Al(100) + 9.4 Cl/nm² (adsorbed on the bare surface), lateral cell area of 1.27 nm² by r2SCAN+rVV10 (remark: a rebuilt layer, which a real surface needn't reach; from a provisional projection) -> mean ICOHP of the intact Al–Al back bonds before modification, for surface Al bonded to 1 Cl of the added atoms -1.96 eV, ⟨ICOHP⟩ of intact Al–Al backbonds, after modification, surface Al with 1 added Cl -2.16 eV
InGaZnO<sub>4</sub> in a low-density amorphous state at 5.24 g/cm³, In atom (neighbours O at 2.10, 2.12, 2.13, 2.13 and 2.20 Å; nearest metal Ga at 2.91 Å; 2.89 Å from the defect) at interstitial H (charge +1; as a hydroxyl; nearest metals In at 2.6 Å, In at 2.6 Å, In at 2.9 Å, Ga at 3.1 Å and In at 3.1 Å) by LAK on r2SCAN geometries (remark: such values missed their lab check, which had only other elements; a learned potential made the glass) -> C_Q(¹¹⁵In) 247 MHz, quadrupolar asymmetry 0.83
one Cu atom adsorbed on two Rh monolayers grown pseudomorphically on Ir(111) by transition-state theory on r2SCAN+rVV10 with PBEsol's prefactor (remark: not checked against measurements; the program warned about an electronic state; the slab's magnetism may be an artefact; the added element's arrangement is assumed; only a scale, as the barrier is under 3 kT) -> rate constant k<sub>hop</sub>(250 °C) per path, easiest direction 1.3e+11 s⁻¹, rate constant k<sub>hop</sub>(400 °C) per path, easiest direction 2.3e+11 s⁻¹
the gas-phase dissociation tBuI → tBu + I, parent molecule: tert-butyl iodide by ωB97M-V//ωB97X-D3(BJ) (remark: not checked against measurements) -> bond strength (BDE, 0 K) 2.21 eV